r2SCAN run on SbOCl (space group P2_1/c) finished: stiffness coefficient c11 = 43.4 GPa, stiffness coefficient c12 = 7.9 GPa, stiffness coefficient c13 = 7.0 GPa, stiffness coefficient c22 = 19.7 GPa, stiffness coefficient c23 = 13.9 GPa, stiffness coefficient c33 = 32.8 GPa
r2SCAN run on RhSn (space group Pnma) finished: closest Rh–Sn contact distance = 2.66 angstrom
r2SCAN run on SnAu11La (space group C2/m) finished: formation energy from the elements = -0.23 eV atom⁻¹
r2SCAN run on TaScSi2O8 (space group I-4m2) finished: average volume per atom = 10.3 A^3/atom
r2SCAN run on Ti2V2Ir (space group I4/mmm) finished: magnitude of the V quadrupole coupling constant = 4.07 MHz, highest zero-field quadrupole resonance frequency of the V nuclei = 0.868 MHz
r2SCAN run on AlMgSr2 (space group Fm-3m) finished: N_4d(EF) of Sr in states/(eV·Sr atom) = 0.64, N_3p(EF) of Al in states/(eV·Al atom) = 1.10
r2SCAN+rVV10 run on Ag3Tb2RbTe5 (space group Cmcm) finished: average net Bader charge per Rb atom = 0.80 e, average net Bader charge per Ag atom = 0.10 e, average net Bader charge per Tb atom = 1.77 e, average net Bader charge per Te atom = -0.93 e
r2SCAN run on Ba2Cu2PaS5 (space group C2/m) finished: normalized first moment of the occupied Pa 5f projected density of states about the VBM = -2.08 eV, electron occupation of the 3p subshell per sulfur atom = 4.9, normalized first moment of the occupied S 3p projected density of states about the VBM = -4.31 eV
r2SCAN run on GaCrNb6 (space group Pm-3) finished: electron occupation of the 4p subshell per gallium atom = 2.4, DOS-weighted average of E − EF over occupied Ga 4p states = -2.65 eV
HSE06 run on Pt2CuAg2O6 (space group C2/m) finished: theoretical band gap = 2.47 eV
r2SCAN+rVV10 run on UH2Cl2 (space group R-3m) finished: theoretical direct band gap = 0.63 eV, theoretical band gap with SOC = 0.40 eV
r2SCAN run on WTaTlO6 (space group Ima2) finished: average Bader volume per Tl atom = 33.9 Å^3, average Bader volume per Ta atom = 9.0 Å^3, average Bader volume per W atom = 8.9 Å^3, average Bader volume per O atom = 14.7 Å^3